Simulation summary

formula	space group	case	functional	energy with respect to the ferromagnetically initialized state [meV per Ni atom]
K2NiPbO4	P2/m	no spin	DFT (PBEsol)	602.1